Simulation summary

δ-Al3Ni2 / HISS / density of states N(E) averaged over approximately EF ± 0.4 eV 0.201 states/eV per atom
Al1 Ni12 Si3 (space group P4/mmm, No. 123) / SevenNet-l3i5 (machine-learned potential) / elastic modulus C44 104.9 GPa / VRH Poisson's ratio 0.332